{"formula": "CsSrAlI₆", "sg": "No. 149", "xc": "PBEsol", "direction-averaged optical dielectric constant": 3.327, "orientationally averaged refractive index in the long-wavelength limit": 1.824, "birefringence n_∥ − n_⊥ relative to the optic axis": -0.129}
{"formula": "ZrVSn", "sg": "No. 129", "xc": "optB88-vdW", "density of electronic states g(E) within roughly 0.2 eV on either side of the Fermi level [states/eV per atom]": 0.558}
{"formula": "La₂Se₃", "sg": "No. 70", "lab value": "La2Se3 (I-43d): formation enthalpy -223 kcal/mol, or -1.93 eV/atom (298 K)", "xc": "r2SCAN", "formation energy from the elements [eV/atom]": -2.27}
{"formula": "CdTl₄P₄S", "sg": "No. 160", "xc": "LDA", "volume [Å3/atom]": 26.3}
{"formula": "Ta₂Nb₂CN", "sg": "No. 156", "case": "biaxial ε_∥ = -2%, (0001) plane", "xc": "HSE06", "computed bandgap energy [eV]": 0.00}
{"formula": "TiIr", "sg": "Cmmm", "xc": "r2SCAN", "cell parameter a [angstrom]": 5.934, "lattice parameter b [angstrom]": 6.848, "cell length c [angstrom]": 2.922, "volumetric mass density [g/cm^3]": 13.43, "avg. NN distance r_NN [angstrom]": 2.656, "shortest Ir–X distance (X any atom) [angstrom]": 2.656}
{"formula": "BiAlO2S", "sg": "P4mm", "xc": "r2SCAN", "computed bandgap energy [eV]": 2.57}
{"formula": "TaReS₂Se₂", "sg": "No. 156", "xc": "HSE06+D3(BJ)", "softest optical mode frequency at q = 0 (negative if unstable) [cm⁻¹]": 32.22}
{"formula": "NaZnCl₃", "sg": "No. 36", "xc": "rVV10", "computed bandgap energy [eV]": 3.73}
{"formula": "ordered Hf₀.₇₅Ti₀.₂₅O₂", "sg": "No. 121", "xc": "GAM", "computed bandgap energy [eV]": 3.30}
{"formula": "Ti₃C₂N", "sg": "No. 164", "xc": "r2SCAN+SOC", "density of electronic states g(E) within roughly 0.2 eV on either side of the Fermi level [states/eV per atom]": 0.220}
{"formula": "FrCsAg2Te2", "sg": "P-3m1", "xc": "r2SCAN", "CBM effective mass [m0]": 0.11}
{"formula": "Ag₂HgPbTe₄", "sg": "No. 121", "xc": "r2SCAN+SOC", "density of electronic states g(E) within roughly 0.2 eV on either side of the Fermi level [states/eV per atom]": 0.207}
{"formula": "HfNb₂Mo₃", "sg": "No. 65", "xc": "LDA", "density of electronic states g(E) within roughly 0.2 eV on either side of the Fermi level [states/eV per atom]": 0.924}
{"formula": "BaSrTe2", "sg": "P4/mmm", "case": "-1% uniaxial strain along [001]", "xc": "M06", "computed bandgap energy [eV]": 2.98}
{"formula": "In₅AlSb₆", "sg": "No. 115", "xc": "LDA", "formation energy from the elements [eV/atom]": -0.12}
{"formula": "Ti2Rh", "sg": "I4/mmm", "xc": "WC+SOC", "density of electronic states g(E) within roughly 0.2 eV on either side of the Fermi level [states/eV per atom]": 0.502, "average v_F [10⁵ m/s]": 3.896}
{"formula": "HfRh₆Ga", "sg": "No. 123", "xc": "LAK", "density of electronic states g(E) within roughly 0.2 eV on either side of the Fermi level [states/eV per atom]": 0.726}
{"formula": "Hf3TiZr4N2", "sg": "Fmmm", "xc": "HSE12", "density of electronic states g(E) within roughly 0.4 eV on either side of the Fermi level [states/eV per atom]": 0.635, "mixing energy relative to Hf₂Zr₂N and Ti₂Zr₂N in the P4/mmm structure [meV per atom]": 8.107}
{"formula": "Ti₂IrAg", "sg": "No. 123", "case": "same cell size and shape as Sc₂IrAg", "xc": "HSE06", "softest optical mode frequency at q = 0 (negative if unstable) [cm⁻¹]": -74.12}
{"formula": "AuCu₂Zn", "sg": "No. 139", "xc": "HSE06", "remark": "doubtful: it includes the strain energy of another functional's geometry", "formation energy from the elements [eV/atom]": -0.15}
{"formula": "AgLa₂C₃O₉F", "sg": "No. 187", "xc": "r2SCAN", "volumetric mass density [g/cm^3]": 4.890, "avg. NN distance r_NN [angstrom]": 1.572, "cell parameter a [angstrom]": 5.119, "cell length c [angstrom]": 8.748, "avg. NN distance at the Ag site (6 neighbors) [angstrom]": 2.463}
{"formula": "cubic CaF₂", "case": "+1% [110] uniaxial strain", "xc": "WC", "energy relative to the unstrained structure [meV per atom]": 0.388, "applied uniaxial stress (σ > 0 for tension) [GPa]": 0.962}
{"formula": "ordered MgP₀.₅Sb₁.₅", "sg": "No. 36", "xc": "LDA", "volume [Å3/atom]": 30.3}